Formula & System & Functional & Remark & Result \\
\hline
reduced-density amorphous InGaZnO₄ (ρ = 4.75 g cm⁻³) & Ga atom (bonded to 4 O at 1.82 to 1.85 Å), defect-free, quenched sample 6 & LAK on r2SCAN geometries & such values missed their lab check; a learned potential made the glass & nuclear quadrupole coupling constant C_Q of ⁷¹Ga 10.2 MHz \\
am-Ga₂O₃ & Ga atom (bonded to 4 O; 3.94 Å from the defect) at an O vacancy (charge +2; the missing O was bonded to 3 Ga; nearest metals Ga at 2.2 Å, Ga at 2.3 Å, Ga at 2.7 Å, Ga at 3.3 Å and Ga at 3.8 Å) & r2SCAN & such values missed their lab check; a learned potential made the glass & nuclear quadrupole coupling constant C_Q of ⁷¹Ga -19.0 MHz; η (EFG) 0.63 \\